Simulation summary

Hf$_2$SrCaO$_6$ (space group Pmm2) was studied in PBE, where its electron effective mass equals 0.65 m_e. Within PET-OMAD-S (machine-learned potential), PtZrSi (space group P4$_2$22) (+0.5% strain applied along the [100] axis) is found to have an energy relative to the unstrained cell of 0.039 meV/atom and a uniaxial stress, positive in tension of 0.187 GPa. Within PBE, Si$_5$Ge$_4$Sn (space group R3m) (biaxially strained by -1.6% in the (0001) plane) is found to have a density of states within about 0.2 eV of the Fermi level of 0.102 states/eV per atom, an energy relative to the unstrained cell of 6.166 meV/atom and a mean in-plane stress, positive in tension of -2.596 GPa. Hg$_2$Cd$_2$SeTe$_3$ (space group Cm) was studied in PBE (remark: without LO-TO splitting), where its highest zone-center phonon equals 152 cm-1. PdPtTe$_2$Se$_2$ (space group Pm) (+2.4% strain applied along the [010] axis) was studied in LAK, where its density of states within about 0.2 eV of the Fermi level equals 0.363 states/eV per atom. Fe4Co3Ni (space group P4/mmm) (+1% uniaxial strain along [110]) was studied in PBE, where its mean transverse strain equals -0.438 %. Within r²SCAN, Pd$_2$TiZrSi$_4$ (space group Pm) (biaxially strained by -2% in the (100) plane) is found to have a volume of 15.5 Å³/atom. Mg5ZnO6 (space group C2/m) was studied in PBEsol+U (remark: doubtful), where its hole mass (harmonic mean over directions) equals 1.957 m_e. InSc$_2$YN$_4$ (space group I$\bar{4}$m2) (+1.5% biaxial strain in (001), no Poisson relaxation) was studied in r²SCAN (remark: without LO-TO splitting), where its highest zone-center phonon equals 521 cm-1. SnCdSiGeO$_7$ (space group P1) (biaxially strained by -1% in the (001) plane) was studied in PBE, where its longest distance from O to its first shell of neighbours equals 1.782 Å and its strain normal to the (001) plane equals 1.127 %. Within MACE-MPA-0 (machine-learned potential), AlGa$_2$PAs$_2$ (space group P3m1) is found to have a shear modulus (Hill average) of 38.62 GPa, a Young's modulus (Hill average) of 99.26 GPa, an elastic constant C11 of 138.5 GPa, an elastic constant C12 of 52.30 GPa, an elastic constant C13 of 42.56 GPa and an elastic constant C33 of 141.1 GPa. Within PBEsol, NiCoGeSi (space group Pmc2$_1$) (-1.5% strain applied along the [010] axis) is found to have a theoretical band gap of 0.00 eV. Within PBE, Mn$_4$BaB (space group Pnma) is found to have a volume of 16.4 Å³/atom. InAlN2 (space group P3m1) (+2.25% uniaxial strain along [1-100]) was studied in PET-OMat-S (machine-learned potential), where its volume equals 13.4 Å³/atom. Ni$_2$GeSi (space group Pmc2$_1$) (biaxially strained by +1% in the (010) plane) was studied in PBEsol, where its density of states within about 0.2 eV of the Fermi level equals 0.270 states/eV per atom, its energy relative to the unstrained cell equals 2.290 meV/atom and its mean in-plane stress, positive in tension equals 2.869 GPa. CdMgTe2 (space group P-4m2) was studied in PBEsol, where its density equals 4.808 g/cm³, its mean distance to the nearest neighbour equals 2.793 Å, its lattice constant a equals 4.585 Å, its lattice constant c equals 6.439 Å and its mean distance from the Mg site to its 4 nearest neighbours equals 2.786 Å.